Simulation summary

* zinc-blende boron nitride, antisite N on the B sublattice, charge -1, spin 1/2, about Cs symmetry, nucleus: B with 4 N at 1.54 to 1.56 Å, 4.23 Å from the atom with the most spin, mean of 2 alike: r2SCAN on HSE06 geometries nuclear quadrupole coupling constant of ¹¹B 0.17 MHz, ∫(ρ↑ − ρ↓) dV over the atom's Voronoi cell 0.004 electrons
* gaseous MnO2, name: manganese dioxide: G0W0@ωB97X-D3(BJ)//ωB97X-D3(BJ) (remark: not checked against measurements) electron binding energy of occupied level 1, numbered downward from the highest with degenerate levels taken together 10.2 eV, electron binding energy of occupied level 2, numbered downward from the highest with degenerate levels taken together 11.2 eV, electron binding energy of occupied level 3, numbered downward from the highest with degenerate levels taken together 11.6 eV, electron binding energy of occupied level 4, numbered downward from the highest with degenerate levels taken together 11.9 eV, electron binding energy of occupied level 5, numbered downward from the highest with degenerate levels taken together 12.7 eV, electron binding energy of occupied level 6, numbered downward from the highest with degenerate levels taken together 13.7 eV
* NiCl adsorbed on the mixed nickel/silicon-terminated (111) face of NiSi already covered with 6.9 chlorine atoms per square nanometer, surface cell area 1.16 nm²: rev-vdW-DF2 (remark: this method missed its lab check on clean surfaces; the layer rearranges into a higher form than its reference, and a lower one may exist) formation energy (reference species: Ni(s), HCl(g), H2(g)) -0.79 eV, change in adsorbate binding energy from the clean surface (positive = weakened, negative = strengthened) 1.11 eV
* pristine Pt(111), ordered monolayer of the phosphonic acid C10H6F17O3P (R-PO(OH)2 → RPO3* + H2, R = 1H,1H,2H,2H-perfluorodecyl), coverage 2.5 molecules nm⁻², 1 per surface cell: rev-vdW-DF2 n(gauche) for the tail bonds 0 per cell, average number of bonds to the surface 3 per molecule, mean bond length between adsorbate O and surface Pt 2.08 Å